Calculations on the (010) surface of Ca6SeTe5 in C2/m (6.6 Å film) with DFT-HSE06 yield a mean distance to the nearest neighbour of 3.048 Å, a distance between the film's outermost nuclei of 4.590 Å and a shortest distance between two atoms of 2.931 Å.

Calculations on LiPtSn in #216 with DFT-r2SCAN yield a density of states within about 0.4 eV of the Fermi level of 0.442 states/eV per atom.